r²SCAN predicts that SnAu2Sc2 in P4/mbm, #127 has a mean Bader basin volume (Sc) of 11.2 Å³, a mean Bader basin volume (Au) of 26.4 Å³ and a mean Bader basin volume (Sn) of 26.7 Å³.
r2SCAN+rVV10 gives C13H14Cl2SiZr in P-1 an elastic constant (C24) of 0.2 GPa, an elastic constant (C25) of 2.6 GPa, an elastic constant (C26) of -0.4 GPa, an elastic constant (C34) of 1.0 GPa, an elastic constant (C35) of 4.7 GPa and an elastic constant (C36) of -1.2 GPa.
r2SCAN+U+rVV10 gives CuPb2Cl6 in P2_1/c, #14 a field gradient Vzz (Pb) of -5.86 ×10²¹ V/m², a field gradient's asymmetry (Pb) of 0.93, a field gradient Vzz (Cu) of -15.6 ×10²¹ V/m², a field gradient's asymmetry (Cu) of 0.09, a quadrupole coupling size (Cu) of 83.1 MHz and a highest NQR line (Cu) of 41.6 MHz.
r²SCAN gives Zn2Cu2PdTi2 in R-3m, #166 a states at the Fermi level per eV per atom of its element (Ti 3d) of 0.66, a states at the Fermi level per eV per atom of its element (Pd 4d) of 0.17, a states at the Fermi level per eV per atom of its element (Cu 3d) of 0.074 and a states at the Fermi level per eV per atom of its element (Zn 3d) of 0.007.
r2SCAN+rVV10 predicts that RhGeS3 in P21/m has a states at the Fermi level of 0.33 per eV per atom.
r2SCAN+rVV10 gives Zn4AsPI2 in I-4 a nearest neighbours (Zn–P) of 2.28 Å, a nearest neighbours (Zn–As) of 2.36 Å and a nearest neighbours (Zn–I) of 2.86 Å.
r2SCAN+rVV10 gives Ag2KRb3P2 in Pm, #6 an energy above hull of 4 meV/atom, a cohesive energy of 2.52 eV/atom and a density of 4.01 g/cm³.
r²SCAN gives Cu2Pd3Ti2 in C2/m, #12 a volume of 14 Å³/atom.
r²SCAN predicts that Sc8GeP3Te4 in R-3m, #166 has a permittivity at 633 nm (ε1) of 6.3 and a permittivity at 633 nm (ε2) of 11.
r²SCAN predicts that La6ZnAl3 in P21/m has an elastic constant (C44) of 11.6 GPa, an elastic constant (C55) of 13.9 GPa, an elastic constant (C66) of 26.9 GPa, an elastic constant (C15) of -10.0 GPa, an elastic constant (C25) of 3.7 GPa and an elastic constant (C35) of -3.0 GPa.
r²SCAN gives Sc4CN in P2/m, #10 a nearest neighbours (Sc–C) of 2.26 Å.
r²SCAN predicts that Sc4SeS3 in Cmmm, #65 has a resistivity times mean free path along worst axis of 22.4 ×10⁻¹⁶ Ω m².